Ca2AlTaO6 (R-3) by r2SCAN → mean electron effective mass 1.32 m_e
orthorhombic yttrium scandium indium nitride (YSc2In2N5) (Imm2) by PBEsol → mean electron effective mass 0.79 m_e
Rb2MgI4 (I4/mmm) by LAK → mean electron effective mass 0.64 m_e
monoclinic ordered BeZnSe0.5S1.5 (C2) by r2SCAN+D3(BJ) → mean electron effective mass 0.38 m_e
rhombohedral CdGa4P4Se (R3m) by TASK → mean electron effective mass 0.22 m_e
trigonal La2SeSHF (P3m1), superlattice with 1/1 periodicity by r2SCAN → mean electron effective mass 0.46 m_e
tetragonal Sr2SbBr (P4/mmm) by r2SCAN → mean electron effective mass 0.18 m_e
trigonal yttrium aluminum nitride (YAlN2) (P3m1) by vdW-DF2 → mean electron effective mass 0.24 m_e
monoclinic lanthanum bismuth selenide (La3BiSe3) (C2/m) by PBEsol → mean electron effective mass 0.43 m_e
trigonal barium calcium sulfide (BaCa2S3) (P-3m1) by PBEsol → mean electron effective mass 0.41 m_e
monoclinic ordered LiGaS0.5Te1.5 (C2) by r2SCAN (remark: doubtful) → mean electron effective mass 0.51 m_e
monoclinic SrH2GeO2BrCl (Cm) by r2SCAN → mean electron effective mass 0.81 m_e